crystal & space group & lab value & functional & remark & calculated band gap [eV] \\
\hline
Li$_4$ScPd$_3$ & P4mm, tetragonal & - & r²SCAN & - & 0.00 \\
manganese titanate-II & - & - & r²SCAN+U & - & 2.38 \\
SbAs$_2$S$_4$ & P1, triclinic & - & HSE06 & - & 1.68 \\
Li$_2$TaNbO$_6$ & R3, rhombohedral & - & HSE06 & - & 5.17 \\
Cu$_2$Al$_2$TeS$_3$ & C2, monoclinic & - & HSE06 & - & 2.38 \\
ilmenite-type CuVO$_3$ & R-3, rhombohedral & - & HSE06 & - & 1.43 \\
Pr$_2$O$_2$(CO$_3$) & Fmm2, orthorhombic & - & HSE06 & 4f levels left out & 5.88 \\
Bi$_2$GeTe$_4$ & R3m, rhombohedral & Bi2GeTe4 (R-3m): band gap = 0.18 eV & HSE06 & without spin-orbit coupling & 0.57 \\
ZnO & P63mc & ZnO (wurtzite, P63mc): band gap = 3.2 eV & HSE06 & - & 2.43 \\
Ag$_2$Cr$_2$O$_7$ (silver(I) dichromate) & P-1, triclinic & - & r²SCAN & - & 1.46 \\
MgIn$_2$F$_8$ & C2/m, monoclinic & - & r²SCAN+rVV10 & - & 4.87 \\
MgAl$_2$GeN$_4$ & Pmn2$_1$, orthorhombic & - & HSE06 & - & 4.87 \\
stibioclaudetite (SbAsO$_3$) & - & - & HSE06 & - & 4.50 \\
Gd$_2$ReO$_5$ & P4/n, tetragonal & - & r²SCAN & - & 1.16 \\
tetragonal ruthenium sesquisilicide & - & band gap = 0.44 eV (tetragonal, high-temperature phase, above 1200 K, high-temperature resistivity) & HSE06 & - & 0.87 \\
Y$_3$Au$_3$Sb$_4$ & I-43d, cubic & - & HSE06 & - & 0.98 \\